{"formula": "Cd2MgSTe2", "sg": "Cm", "xc": "PET-OMAD-S (machine-learned potential)", "Voigt–Reuss–Hill shear modulus [GPa]": 13.91, "VRH-averaged elastic modulus E [GPa]": 37.70, "Voigt-Reuss-Hill Poisson ratio ν_VRH": 0.355, "aggregate compressional wave velocity VP [km s⁻¹]": 3.552, "shear sound speed (polycrystalline) [km s⁻¹]": 1.685, "θD from the mean sound velocity [K]": 181.0}
{"formula": "ScPd2InGa2", "sg": "P-3m1", "xc": "PET-OMat-S (machine-learned potential)", "Voigt–Reuss–Hill shear modulus [GPa]": 22.03, "VRH-averaged elastic modulus E [GPa]": 61.05, "single-crystal elastic constant C11 [GPa]": 157.4, "single-crystal elastic constant C12 [GPa]": 94.49, "single-crystal elastic constant C13 [GPa]": 52.75, "single-crystal elastic constant C33 [GPa]": 114.0}
{"formula": "Cs2K2Cd4AsP3", "sg": "Cm", "xc": "PBEsol", "Voigt–Reuss–Hill shear modulus [GPa]": 19.95, "VRH-averaged elastic modulus E [GPa]": 49.33, "ω_max(Γ) of the simulation cell [cm⁻¹]": 297.3, "mixing enthalpy with respect to P-3m1 CsKCd2P2 and P-3m1 CsKCd2As2 [meV per atom]": 2.240, "Voigt-Reuss-Hill Poisson ratio ν_VRH": 0.236, "aggregate compressional wave velocity VP [km s⁻¹]": 3.603}
{"formula": "Ti2Au3", "sg": "P4/nmm", "xc": "MACE-MPA-0 (machine-learned potential)", "Voigt–Reuss–Hill shear modulus [GPa]": 58.10, "VRH-averaged elastic modulus E [GPa]": 155.5, "single-crystal elastic constant C11 [GPa]": 192.6, "single-crystal elastic constant C12 [GPa]": 152.8, "single-crystal elastic constant C13 [GPa]": 128.0, "single-crystal elastic constant C33 [GPa]": 242.0}
{"formula": "SrFeRhP2", "sg": "I-4m2", "xc": "MACE-MPA-0 (machine-learned potential)", "Voigt–Reuss–Hill shear modulus [GPa]": 35.04, "VRH-averaged elastic modulus E [GPa]": 92.19, "single-crystal elastic constant C11 [GPa]": 179.1, "single-crystal elastic constant C12 [GPa]": 48.98, "single-crystal elastic constant C13 [GPa]": 58.09, "single-crystal elastic constant C33 [GPa]": 93.13}
{"formula": "TaMoW6", "sg": "P4/mmm", "xc": "MACE-MPA-0 (machine-learned potential)", "Voigt–Reuss–Hill shear modulus [GPa]": 137.6, "VRH-averaged elastic modulus E [GPa]": 364.8, "single-crystal elastic constant C11 [GPa]": 523.2, "single-crystal elastic constant C12 [GPa]": 288.2, "single-crystal elastic constant C13 [GPa]": 238.1, "single-crystal elastic constant C33 [GPa]": 574.0}
{"formula": "NiPd3In8", "sg": "Pm-3m", "xc": "PBEsol", "Voigt–Reuss–Hill shear modulus [GPa]": 31.98, "VRH-averaged elastic modulus E [GPa]": 86.02, "ω_max(Γ) of the simulation cell [cm⁻¹]": 183.2, "mixing enthalpy with respect to Fm-3m PdIn2 and Fm-3m NiIn2 [meV per atom]": 1.620, "Voigt-Reuss-Hill Poisson ratio ν_VRH": 0.345, "aggregate compressional wave velocity VP [km s⁻¹]": 3.962}
{"formula": "InGaBAs3", "sg": "Cm", "xc": "PET-MAD-S 1.6 (machine-learned potential)", "Voigt–Reuss–Hill shear modulus [GPa]": 46.80, "VRH-averaged elastic modulus E [GPa]": 116.2, "Voigt-Reuss-Hill Poisson ratio ν_VRH": 0.242, "Vickers hardness HV from an empirical formula [GPa]": 7.067, "aggregate compressional wave velocity VP [km s⁻¹]": 4.970, "shear sound speed (polycrystalline) [km s⁻¹]": 2.899}